Simulation summary

Crystal; System; Theory; Remark; Leaving-group distance d(Ta–N_lg) at the attacked Ta [Å]; Ta–Cl distance (attacked atom to the molecule's Cl) [Å]; Distance d(Cl–H) between the molecule's Cl and the H being transferred [Å]; r(leaving N···transferred H) [Å]
Ta3N5 glass; reaction Ta-N + HCl → Ta-Cl + H-N of one molecule with one Ta-N bond, after reaction at a representative 2.04 Å Ta–N bond, attacked Ta with 5 N neighbours, leaving N with 4 Ta at 97°, 98°, 140° to the bond; r2SCAN+rVV10; "a learned potential made the glass; other bonds change too; the molecule splits at another bond first; the attacked bond doesn't fully break"; 2.10; 2.50; 3.67; 1.05